rev-vdW-DF2 predicts that TeSeO4 (Pmc21) (remark: doubtful: the cell and its end members may not have kept one structure) has a ΔE_mix vs. Pmc21 SeO2 and Pmc21 TeO2 of -3.796 meV/atom.